compound; system; theory; remark; axial component (A_∥ − A_iso)/2 of the ¹⁹⁵Pt hyperfine tensor [MHz]
diamond cubic Si; Pt_Si-S_Si associate, charge 0, spin 1, about C3v symmetry, nucleus: Pt with 3 Si at 2.32 to 2.33 Å and 1 S at 2.42 Å, part of the defect and with the most spin; r2SCAN on HSE06 geometries; "transition-metal guests' couplings missed their lab check; the ground state is unsure; sensitive to the k-mesh; rough, as it's sensitive to the k-mesh; the orbital term is left out, and may be large; in a test radical the isotropic part was over 25% off the all-electron value"; -134